Calculated properties

Crystal; Case; Theory; Remark; Result
O vacancy near the SiO2/Si0.75Ge0.25(110) interface, with Si0.75Ge0.25 strained to Si; distance to interface 2 = 0.6 Å, in a-SiO2, Si coordination number 2; HISS; "one site in one model; one charge is only metastable; the same calculation in HSE06 missed its lab check"; +1/0 trap level above the Si0.75Ge0.25 valence band edge -2.77 eV
interstitial H near the interface of HfO2/SiO2 on Si0.75Ge0.25(001) strained to Si; 0.7 Å into the amorphous SiO2 from interface 4, the lower (001) face of Si0.75Ge0.25 against SiO2, bonded to 1 O at charge +1, bonded to 1 Si at charge -1; HISS; "one site in one model; one charge is only metastable; the defect moves or rebonds away from this site; not converged with the cell's size; its depth differs with its charge; the same calculation in HSE06 missed its lab check"; 0/-1 trap level above the Si0.75Ge0.25 valence band edge -0.79 eV
missing silicon atom near the interface of pseudomorphic Si0.75Ge0.25 on Si(001); 3.4 Å into the Si0.75Ge0.25 from interface 1, site bonded to 4 Si; r2SCAN meta-GGA; "one site in one model; a metastable level in HSE06; a nearby site is lower; a lower state of another sort isn't counted; the same calculation in HSE06 missed its lab check"; 0/-1 trap level above the Si0.75Ge0.25 valence band edge 0.41 eV